Calculated properties

According to DFT-r2SCAN, NiHf5Sb2 (I4/mcm) has an average volume per atom of 20.3 Å³ per atom.